Ta3TiW4 in Cmmm
functional: PET-MAD-S 1.6 (machine-learned potential)
formation energy per atom: -0.07 eV atom⁻¹

AuCu2Zn in I-4m2
functional: optB86b-vdW
formation energy per atom: -0.12 eV atom⁻¹

YAgGa in P63/mmc
functional: DFT (PBEsol)
formation energy per atom: -0.54 eV atom⁻¹

Na3H2F in P-3m1
functional: PET-MAD-S 1.6 (machine-learned potential)
formation energy per atom: -1.17 eV atom⁻¹

CsNaTeBr4Cl2 in C2
functional: HSE06 hybrid DFT
formation energy per atom: -1.16 eV atom⁻¹

Ga7PBi6 in I-4m2
functional: r2SCAN meta-GGA
formation energy per atom: -0.04 eV atom⁻¹

Mg4PdAl in I422
functional: SCAN
formation energy per atom: -0.37 eV atom⁻¹

Mg2PtAg in Fm-3m
functional: r2SCAN meta-GGA
formation energy per atom: -0.58 eV atom⁻¹

Mo4AsP7 in P3m1
functional: DFT-LDA
remark: doubtful: it includes the strain energy of another functional's geometry
formation energy per atom: -0.52 eV atom⁻¹

Cu2TeI3Br3 in P1
functional: r²SCAN+D3(BJ)
formation energy per atom: -0.45 eV atom⁻¹

SrAgLiSi2 in I-4m2
functional: SevenNet-l3i5 (machine-learned potential)
formation energy per atom: -0.35 eV atom⁻¹

β-Y2NCl3 in C2/m
functional: r2SCAN meta-GGA
formation energy per atom: -2.47 eV atom⁻¹

SnCd3S2Se2 in R3m
functional: r2SCAN meta-GGA
formation energy per atom: -0.62 eV atom⁻¹

BiSbAlS4I in Cm
functional: SevenNet-l3i5+D3(BJ) (machine-learned potential)
formation energy per atom: -0.72 eV atom⁻¹

BeZnGe2P2As2 in P1
functional: TPSS
remark: doubtful: it includes the strain energy of another functional's geometry
formation energy per atom: -0.19 eV atom⁻¹

K2SrMgBi2 in P-4m2
functional: HSE06 hybrid DFT
formation energy per atom: -0.65 eV atom⁻¹